{"compound": "CsCl-type LaZn", "measured": "band gap 0 eV (B2, a metal, no gap)", "method": "r2SCAN", "calculated E_gap [eV]": 0.0}
{"compound": "KSrVO4", "space_group": "P212121", "method": "r2SCAN+rVV10", "magnetization M [μ_B/atom]": 0.0}